DFT results

triclinic Zr2TaNb5O12 (P1) / PBEsol (remark: doubtful) / ε_∞ (isotropic average) 7.341 / polarization-averaged long-wavelength refractive index 2.709